Q: What does HSE06 ΔSCF on r2SCAN+rVV10 geometries give for a Cl atom (in CH3Cl2Si; bonded to Si, and to Hf of the surface; one of 2 alike) of reacted SiMeCl3 (split into CH3Cl2Si (on Hf and O) and Cl (on Hf)) on clean monoclinic HfO2(-111) slab (coverage 0.76 per nm²) (remark: not checked against measurements; other products may be lower)?
A: The core-level Cl 2p3/2 binding-energy shift (relative to Cl bonded to Si in gaseous SiMeCl3) is -0.68 eV.

Q: What does r2SCAN ΔSCF on r2SCAN+rVV10 geometries give for a Xe atom (no bond to the surface) of reacted XeF2 (split into Xe (with no bond to the surface) and 2 × F (on Ti)) on (111) surface of TiN with a full NH overlayer where the next nitrogen layer would lie (coverage 1.08 per nm²) (remark: not checked against measurements; an idealized termination; other products may be lower)?
A: The xenon 3d5/2 chemical shift (initial-state part, relative to xenon bonded to 2 F in XeF2 vapour, after adding the work function of the surface without adsorbates) is -4.32 eV.

Task: estimate the PBEsol on HSE06 geometries result for a complex of aluminum incorporated on the silicon sublattice and boron incorporated on the carbon sublattice in 4H-SiC (No. 186) (4H polytype, charge +1, spin 1/2, on the hexagonal site of Si and the quasi-cubic site of C, about Cs symmetry, nucleus: C with 3 Si at 1.86 to 1.89 Å and 1 Al at 1.93 Å, 3.38 Å from the atom with the most spin, mean of 2 alike) (remark: this charge is never the stable one; probably depends on the cell's size).
Answer: isotropic HFCC for ¹³C 1.55 MHz, anisotropic ¹³C HFC A_aniso (A∥ = A_iso + 2A_aniso) 2.94 MHz and local spin population from Voronoi analysis 0.027 electrons

Q: What does PBE0-D3(BJ) on r2SCAN+rVV10 geometries give for the reaction Si-N + HCl → Si-Cl + H-N of one molecule with one Si-N bond in Hf2Si2O5N2 glass (lowest found in a search over such bonds) (remark: barely checked against measurements; a learned potential made the glass; probably about 0.2 eV too low, to judge by coupled cluster on molecules; the search is unsure in glasses with a metal; the molecule may have easier ways to react; the attacked bond doesn't fully break)?
A: The energy of the transition state with respect to the separated reactants (free molecule and glass) is 0.77 eV.

Task: estimate the LAK on r2SCAN geometries result for an O atom (bonded to 3 Ga; 3.64 Å from the defect) at interstitial H (charge +1; as a hydroxyl; nearest metals Ga at 2.3 Å, Zn at 2.5 Å, Zn at 2.5 Å, Ga at 2.9 Å and Ga at 3.1 Å) in amorphous Ga-Zn-O with Ga:Zn = 2:1 (remark: such values missed their lab check; a learned potential made the glass).
Answer: oxygen-17 quadrupolar coupling C_Q -4.00 MHz

Q: What does optB88-vdW//rev-vdW-DF2 give for the reaction AlH(hfac)* → Al(hfac)* + H* on Al/Cu-terminated θ-CuAl2(101) (hfac: hexafluoroacetylacetonate) (remark: the same calculation in rev-vdW-DF2 missed its lab check)?
A: The energy barrier for the surface reaction from the adsorbed initial state is 0.81 eV.

Q: What does PBEsol on rescaled r2SCAN geometries give for interstitial bromine diffusion in hexagonal VSi2 (No. 180) (at rest Br takes a site of Si and pushes that atom out) (remark: not checked against measurements; the lowest interstitial has a host atom off its site, which may take a high barrier to reach; in the undisturbed crystal it would dissolve less, bind to vacancies much more strongly and perhaps move faster; the small cell strains the saddle, raising its energy)?
A: The 3D migration energy barrier E_m without zero-point correction is 1.61 eV and the 3D diffusion barrier with r2SCAN zero-point correction is 1.61 eV.

Q: What does HSE06 (relaxed in HSE06) give for interstitial H in amorphous In-W-Zn oxide (In:W:Zn = 3:1:2) (155-atom sample no. 1) (remark: a learned potential made the glass; not checked against measurements; the RPA puts such levels lower in energy)?
A: The thermodynamic transition level (+1/-1) below E_C (most favorable site per charge state, only hydride configurations at q = -1) is -0.31 eV and the defect level +1/-1 below E_C (positive = below the CBM), with each charge state at its minimum-energy site is 0.00 eV.

Q: What does G0W0@ωB97X-D3(BJ)//ωB97X-D3(BJ) give for gaseous LaHEt2 (name: diethylhydridolanthanum) (remark: not checked against measurements)?
A: The IE of occupied level 7, numbered from the top with degenerate levels merged is 19.5 eV, the IE of occupied level 8, numbered from the top with degenerate levels merged is 23.4 eV and the IE of occupied level 9, numbered from the top with degenerate levels merged is 25.2 eV.

Q: What does PBEsol on r2SCAN geometries give for the aluminum recoil atom in cubic AlAs (No. 216) (bonded to 4 As, 144-atom cell at 0 K, kicked along [0.34 0.92 -1], 49° from pointing at a bonded neighbour, on a line that passes 1.0 Å from the Al atom 3.9 Å ahead, one trajectory after a recoil of 9.95 eV) (remark: not checked against measurements)?
A: The stored energy E_stored of the displacement damage after structural relaxation is 4.61 eV.

Q: What does HSE06 on r2SCAN+rVV10 geometries give for polar orthorhombic (Pca21) HfO2 with Ca on 3.12% of the cation sites and Nb on 6.25% of the cation sites (stress-free, one quasi-random Hf29Nb2CaO64 cell, lowest unconstrained path found for polarization reversal in 32 formula units) (remark: not checked against measurements)?
A: The ferroelectric switching energy barrier is 65.8 meV per formula unit.

Q: What does r2SCAN+rVV10 give for the reaction O-H* + Ga(iPr)3 → O-Ga(iPr)2* + C3H8 (first ligand exchange) on hydroxylated β-Ga2O3(010), with 5.8 terminal OH and 5.8 bridging OH per nm² (1.37 nm² cell)?
A: The d(H–C) at the TS (bond formed) is 1.45 Å, the d(Ga–O) at the TS (bond formed) is 2.03 Å, the d(O–H) at the TS (bond cleaved) is 1.21 Å, the d(Ga–C) at the TS (bond cleaved) is 2.29 Å and the lower-bound estimate of the transition structure's imaginary frequency is 1234 1/cm.

Q: What does LAK on r2SCAN geometries give for an O atom (bonded to 3 In and 1 Ga; to 3 In and 1 Zn without the defect; 3.61 Å from the defect) at an O vacancy holding one H (charge -1; as H on metal; the missing O was bonded to 1 In, 1 Ga and 2 Zn; nearest metals In at 1.7 Å, Zn at 2.1 Å, Zn at 2.2 Å, Ga at 2.6 Å and Ga at 3.5 Å) in a-In–Ga–Zn–O with cation ratio In:Ga:Zn = 1:1:2 (remark: such values missed their lab check; a learned potential made the glass; metals trap two of the electrons, and in HSE06 such forms are almost never as stable as charge +1)?
A: The oxygen-17 quadrupolar coupling C_Q is 2.53 MHz.

Task: estimate the r2SCAN result for an In atom (bonded to 4 O and 1 H; to 4 O without the defect; 1.85 Å from the defect) at an O vacancy with one H 2.4 Å away (charge -1; as H on metal; the missing O was bonded to 2 Ga and 1 Zn; the metals nearest to the vacant site are Zn at 1.4 Å, Ga at 1.4 Å, Ga at 2.0 Å, Zn at 3.4 Å and Zn at 3.7 Å) in a-InGaZnO4 (cooling rate 3 K/ps) (remark: not checked against measurements; a learned potential made the glass; it may ionize in a larger cell; metals trap two of the electrons, and in HSE06 such forms are almost never as stable as charge +1; without the cell's charged background, about 0.2 eV higher per unit of positive charge; with the core hole its sign may differ).
Answer: In 1s BE shift (initial state only) vs. mean In BE of the defect-free film 0.14 eV and initial-state indium 1s core-electron binding energy minus that of the same atom without the defect -0.47 eV

Q: What does HSE06 ΔSCF on r2SCAN+rVV10 geometries give for an F atom (bonded to B) of intact adsorbed BF3 on clean monoclinic ZrO2(-111) slab (coverage 0.75 per nm²) (remark: not checked against measurements)?
A: The chemical shift ΔE_b of the fluorine 1s binding energy relative to fluorine bonded to boron in BF3 vapour is -3.80 eV.

Q: What does DD-PBE0 on HSE06 geometries give for a complex of strontium incorporated on the hafnium sublattice and strontium incorporated on the hafnium sublattice in ordered Hf0.5Zr0.5O2 (No. 7) (polar orthorhombic phase, Hf and Zr in alternate (001) planes, charge -1, spin 1/2, about C1 symmetry, nucleus: Sr with 8 O at 2.34 to 3.08 Å, part of the defect, 3.51 Å from the atom with the most spin) (remark: this charge is never the stable one)?
A: The C_Q(⁸⁷Sr) is 77.8 MHz and the local spin population from Voronoi analysis is 0.000 electrons.

Q: What does r2SCAN+rVV10 give for β-phase Si3N4(10-10) with 4.5 nm⁻² NH2 and 4.5 nm⁻² NH, with 3.0 nm⁻² NH2 exchanged for F (1.32 nm² cell)?
A: The highest occupied state of the slab's upper half relative to the vacuum level is -5.55 eV and the LUMO level of the upper half of the slab relative to vacuum is -0.97 eV.

Task: estimate the rev-vdW-DF2 result for CH3OH(ads) → CH3O(ads) + H(ads) on acetylacetonate-covered Rh(111) (1.9 ligands/nm²) (1.57 nm² cell, acac: acetylacetonate) (remark: this method missed its lab check on clean surfaces' barriers; the barrier may be too high, as the path starts above the reactants' lowest state).
Answer: energy barrier for the surface reaction from the adsorbed initial state 1.09 eV and transition-state energy relative to the separately adsorbed products 0.91 eV

Task: estimate the PBEsol result for the amorphous phase of Ru60Si15O25 (melt-quenched) (remark: its elements have begun to separate, so it may depend on the cell's size; not fully relaxed; a learned potential made the glass).
Answer: minimum Si–Si interatomic distance 2.71 Å, smallest distance between silicon and oxygen atoms 1.59 Å, smallest distance between silicon and ruthenium atoms 2.26 Å, minimum O–O interatomic distance 2.33 Å, smallest distance between oxygen and ruthenium atoms 1.89 Å and minimum Ru–Ru interatomic distance 2.35 Å

Q: What does r2SCAN+rVV10 give for initially clean rutile GeO2(110) with 0.9 adsorbed HF molecules per nm² (1.07 nm² cell) (remark: sensitive to the slab's thickness)?
A: The highest occupied state of the slab's upper half relative to the vacuum level is -8.22 eV and the LUMO level of the upper half of the slab relative to vacuum is -5.84 eV.

Task: estimate the CCSD(T)//ωB97X-D3(BJ) result for the gas-phase dissociation HfCl4(NCMe) → HfCl3(NCMe) + Cl (NCMe: acetonitrile) (remark: not checked against measurements).
Answer: bond dissociation energy at 0 K 4.65 eV

Q: What does r2SCAN give for In2O3:Mo (Ia-3, [Mo] = 9.5×10²⁰ cm⁻³, 3.12% of In sites) (periodic array of neutral dopants, site beside 6 O, at the undoped r2SCAN lattice, site symmetry -3, no spin-orbit coupling) (remark: not checked against measurements; another form is close in energy, and other methods may prefer it; dopant states pin the Fermi level, so the carrier count is an estimate)?
A: The projection of the CBM state onto Mo is 3.4 % and the exchange splitting of the conduction band minimum (minority minus majority spin) is 0.048 eV.

Task: estimate the binary-encounter-Bethe (BEB) theory on G0W0 levels//ωB97X-D3(BJ) result for gaseous GeH3(NH2) (name: aminogermane) (remark: not checked against measurements).
Answer: position of the maximum in the electron ionisation cross-section 66 eV

Task: estimate the r2SCAN result for an O atom (bonded to 3 In; to 3 In and 1 Zn without the defect; 2.78 Å from the defect) at an O vacancy with one H 2.9 Å away (charge -1; as H on metal; the missing O was bonded to 3 In and 1 Zn; the metals nearest to the vacant site are In at 1.9 Å, In at 2.1 Å, Zn at 2.2 Å, In at 2.2 Å and In at 3.6 Å) in amorphous In-Ga-Zn oxide (In:Ga:Zn = 4:1:1) (remark: such values missed their lab check; a learned potential made the glass; it may ionize in a larger cell; metals trap two of the electrons, and in HSE06 such forms are almost never as stable as charge +1).
Answer: oxygen-17 quadrupolar coupling C_Q 4.49 MHz and quadrupole asymmetry parameter η 0.67